Computed values

Crystal  Space group  Case  Functional  Remark  Result
MoO2I2 adsorbed on I-precovered Mo(321) with 5.4 I atoms per nm²  -  slab cell with a surface area of 1.11 nm²  r²SCAN+rVV10//rev-vdW-DF2  the same calculation in rev-vdW-DF2 missed its lab check on clean surfaces; the layer rearranges into a higher form than its reference, and a lower one may exist  E_ads (negative if bound) -4.62 eV
aluminum arsenide (AlAs)  F-43m  substitutional C on the As site at the As-core 90° Shockley partial, Burgers vector 1/6⟨112⟩, line along ⟨110⟩, glide plane (111), core structure: glide set, with the double-period reconstruction, one defect per 16.1 Å of line  HSE06 on r²SCAN geometries  the same calculation in r2SCAN missed its lab check in Si; includes the potential of a charged line, which depends on the cell  binding energy to the dislocation in charge state -1 (positive = attractive) 0.98 eV
an antiparallel bilayer of CdI2-type PbBr2 in AbC CbA stacking  -  sites lettered from the bottom, anions in capitals  rev-vdW-DF2  not checked against measurements; sensitive to the choice of valence shells  energy difference relative to the AbC AcB stacking configuration 78.57 meV per unit cell; interlayer spacing d (between the facing atomic planes) 3.793 Å
pristine (0001) facet of β-phase Si3N4  -  surface Si atom (bonded to 3 N, and to O of the adsorbate; 0.3 Å below the adsorbate-free surface's top heavy atom) beside intact adsorbed dicobalt hexacarbonyl tert-butylacetylene, coverage 0.67 × 10¹⁴ cm⁻²  r²SCAN on r²SCAN+rVV10 geometries  the surface is metastable, as it has a lower form; partly dissociated, with a bond stretched by over 18%; at best metastable, as a reacted form is lower; a bond of the surface opens  ground-state Bader charge of Si 3.10 e; Bader charge on Si in the core-hole state, including the charge of the hole 3.08 e
slab model of the orthorhombic Pca21 Hf0.5Zr0.5O2 (010) surface (free-standing, 6 cation layers)  -  polar axis c, Hf and Zr in alternate planes, 2×1 cell, bare, doped with 1 Ti for Hf per 53 Å² cell, dopants in the second cation layer  r²SCAN+rVV10  not checked against measurements  E_sol vs. TiO2 (rutile, consumed) and HfO2 (monoclinic, released) -0.335 eV per Ti; doping-induced change in the vacuum level difference (dopant-side surface minus opposite surface) -0.18 eV
amorphous InGaZnO4 (cooled at 3 K/ps)  -  O atom (bonded to 2 In and 1 Zn at 1.87 to 2.10 Å), defect-free, quenched sample 6  r²SCAN with semicore states  such values missed their lab check; a learned potential made the glass  ¹⁷O quadrupolar coupling constant C_Q 3.55 MHz
near-interface oxygen vacancy in a-La2O3/a-HfO2  -  at a depth of 1.2 Å in amorphous La2O3 from interface 1, with 1 Hf and 3 La nearest neighbors  HSE06  one site in one model; this method missed its lab check  isotropic part of the 177Hf hyperfine tensor at the atom with the largest spin, charge state -1 89.1 MHz
cubic strontium titanate  -  bromine-for-oxygen substitution (Br_O)  DD-RSH-CAM  a further charge may be stable; this method missed its lab check  most positive thermodynamically stable charge state 1 e; lowest stable charge state 0.00 e
F-covered monoclinic HfO2(-111), 18.3 F atoms/nm²  -  reaction Hf(C2H5)2* + 2 F* → Hf vacancy + HfF2(C2H5)2(g) at a top Hf atom (originally bonded to 6 F; already out on the surface, 6.3 Å from its lattice site), on a reconstructed surface, cell area 1.31 nm²  rev-vdW-DF2//r²SCAN+rVV10  not checked against measurements; the surface has many rebuilt forms, and lower ones may exist; the surface is metastable, as it has a lower form  desorption energy (E_des) of the etch product 1.95 eV
an isolated pair of neutral Ta and Hg atoms  -  lowest electronic state found, head-on collision, by centre-of-mass energy  scalar-relativistic PBE0  not checked against measurements  closest-approach distance at 300 eV 1.014 Å; closest-approach distance at 1000 eV 0.775 Å; closest-approach distance at 3000 eV 0.586 Å
SiH2I on Si-terminated NbSi2(10-12) with 5.2 I atoms per nm² preadsorbed  -  slab cell with a surface area of 1.53 nm²  RPBE//rev-vdW-DF2  the same calculation in rev-vdW-DF2 missed its lab check on clean surfaces; the surface itself rearranges; an adsorbed state may be short-lived  formation energy relative to SiH4(g), HI(g) and H2(g) -0.55 eV
hydrogen-terminated silicon (100)-(2×1) with one hydrogen atom at each end of every dimer  -  band of the skeletal bend at CH bonded to two C and Si (mixed with the skeletal bend at CH bonded to two C; the higher in wavenumber of 2 such; one mode per cell) at the reacting site after the step Si-H* + CoCp2 → Si-C5H5* + CoH(C5H5), 1.2 nm² per periodic cell  rev-vdW-DF2  not checked against measurements; the product may have lower forms  IR intensity per cell with the field normal to the surface 0.1 km/mol
silicon carbide (SiC)  P6_3mc  6H phase, stretched in the [2-1-10] direction, transverse and shear stresses relaxed  PBEsol  -  true stress σ at a tensile strain of 1% 4.51 GPa; true stress σ at a tensile strain of 2.5% 10.8 GPa; true stress σ at a tensile strain of 5% 20.3 GPa; true stress σ at a tensile strain of 7.5% 28.5 GPa; true stress σ at a tensile strain of 10% 35.4 GPa; true stress σ at a tensile strain of 12.5% 41.1 GPa
wurtzite gallium nitride  P6_3mc  ruthenium interstitial (Ru_i), charge +1, spin 1/2, about Cs symmetry, nucleus: Ga with 4 N at 1.93 to 1.95 Å, 3.93 Å from the atom with the most spin  HSE06  this charge is never the stable one; the isotropic part lacks core polarization  ⁶⁹Ga A-tensor eigenvalue of least magnitude 33.6 MHz; middle principal value of A(⁶⁹Ga) by magnitude 34.1 MHz; ⁶⁹Ga principal hyperfine coupling constant (largest in magnitude) 46.3 MHz
Ga7AlAs8  F-43m  molybdenum-for-aluminum substitution (Mo_Al), alloy with ordered site occupancies  DD-RSH-CAM  -  dNN(Mo–As) at q = 0 2.48 Å; off-center displacement of Mo (charge state 0) 0.08 Å; dNN(Mo–As) at q = -1 2.42 Å; off-center displacement of Mo (charge state -1) 0.02 Å
ruthenium (Ru)  P6_3/mmc  vanadium solute on a ruthenium site at an edge ⟨a⟩ dislocation on the basal plane, Burgers vector b = 1/3⟨11-20⟩, dislocation line ∥ ⟨1-100⟩, glide plane (0001), defect spacing along the line 9.3 Å  PBEsol  -  V nearest-neighbour distance in bulk 2.62 Å; Löwdin partial charge of V in bulk material 0.35 e
Pt thermal ALD process PtF6/HI/H2 on Pt(111)  -  doses: 10 Pa for 2 s then 100 Pa for 10 s then 100 Pa for 10 s, with 5 s purges  a mean-field microkinetic model on optB88-vdW//rev-vdW-DF2 (worse than guessing on published processes)  this model missed its lab check; self-limited growth  net growth per cycle (GPC) of Pt at 100 °C 4.1 atoms/nm²
H-covered Ge(100)-(2×1) at 1 ML (one H per dimer atom)  -  reaction Ge-H* + ZrCl4 → Ge-Cl* + ZrHCl3 (ligand's swap with surface hydrogen), in-plane supercell area 1.28 nm²  transition-state theory on ωB97M-V//r²SCAN+rVV10  not checked against measurements; the products lie above the transition state  log10 of the reaction rate per free site in s⁻¹ from the gas at 1 Torr and 100 °C -8.6; log10 of the reaction rate per free site in s⁻¹ from the gas at 1 Torr and 200 °C -6.6; log10 of the reaction rate per free site in s⁻¹ from the gas at 1 Torr and 300 °C -5.2; log10 of the reaction rate per free site in s⁻¹ from the gas at 1 Torr and 400 °C -4.3; log10(k/s⁻¹) from the adsorbed state at 100 °C -5.7; log10(k/s⁻¹) from the adsorbed state at 200 °C -1.9
RuSi  Pm-3m  dissolved Nb, rich limits set by the pure elements or spontaneous vacancies, ignoring other compounds  optB86b-vdW on r²SCAN geometries  not checked against measurements; this route is in doubt  activation energy for interstitial diffusion at equilibrium under Ru-rich conditions, referenced to the most stable site 8.32 eV; activation energy for interstitial diffusion at equilibrium under Si-rich conditions, referenced to the most stable site 8.66 eV
interstitially incorporated Mo in amorphous MgAl2O4  -  q = 0, average of the lowest-energy sites of the cells  r2SCAN  not checked against measurements; a learned potential made the glass  solution energy with respect to elemental bulk Mo 5.36 eV; incorporation energy relative to an isolated Mo atom -0.26 eV
a-HfO2/a-In3GaZn2O8 stack  -  O atom (bonded to 1 H at 0.97 Å and 2 Hf at 2.18 to 2.25 Å; bonded to the added H; 1.1 Å into the amorphous HfO2 from the interface) at an O vacancy with added 2 H (charge +4; 0.3 Å into the amorphous In3GaZn2O8 from the interface) in a stack  PBEsol ΔSCF on HSE06 geometries  atoms' shifts narrowly missed their lab check; one small model of the interface; includes a wider rearrangement of the stack; the passivant doesn't stay bonded at the defect  ΔEB(O 1s) relative to the same atom in the defect-free system 2.42 eV; initial-state O 1s binding energy shift relative to the same atom in the defect-free structure 1.77 eV; final-state component of the O 1s CLS vs. the same atom in the defect-free cell 0.65 eV
HfO2/SiO2/Si(001)  -  Hf atom (bonded to 4 O at 1.99 to 2.30 Å and 1 Hf at 3.37 Å; 1.8 Å from the defect's centre; 4.6 Å into the amorphous HfO2 from the SiO2/HfO2 interface nearest the channel's upper face) at an O vacancy (charge 0; 4.5 Å into the amorphous HfO2 from the SiO2/HfO2 interface nearest the channel's upper face) in a stack  HSE06 ΔSCF  atoms' shifts narrowly missed their lab check; one small model of the interface; without the defect, a final state kept from drawing electrons into an empty level; a final state kept from drawing electrons into an empty level; the frozen core made Hf's shifts 21% too large in test molecules  ΔEB(Hf 4f) relative to the same atom in the defect-free system -1.10 eV
the aqueous cleavage of the Y-O bond of YCl2(H2O)-OY(OH)2(H2O) (a cluster model of Y2O3) by water  -  3 further explicit waters, in pure water, hydrolysis  ωB97M-V/SMD//B3LYP-D4  this method missed its lab check; the metal has fewer neighbors than in many solids, so may react far more easily than its film; the metal may hold too few waters; ωB97M-V's barriers on metals are below measured ones; forms with a further bridge, which can be much lower, were left out  ΔE‡_elec(gas) contribution to ΔG‡ (25 °C) 88.0 kJ/mol; continuum solvation contribution to the Gibbs energy of activation at 25 °C -32.9 kJ/mol; ZPE part of the Gibbs barrier (25 °C) -3.0 kJ/mol; thermal enthalpy contribution to the Gibbs free energy of activation at 25 °C -4.7 kJ/mol; entropic barrier −TΔS‡ at 25 °C 10.9 kJ/mol
Ga2O3(010) (β phase) with a hydroxylated surface of 5.8 terminal and 5.8 bridging OH per square nanometre  -  etch step *Ga + *OH + HF(g) + H2O(g) → *Ga-F + H2O(g) + H2O(g) (HF turning OH into H2O, with H2O as the proton's relay), A_cell = 1.37 nm²  RPBE//r²SCAN+rVV10  not checked against measurements; a better way to the gas may need less  energy required to desorb both gaseous products 0.95 eV